Calculations on c-C(CH3)(NCH3)N(CH3)Si/Co(0001) with rev-vdW-DF2 yield an intramolecular Si–N bond length of the adsorbed species of 1.71 Å.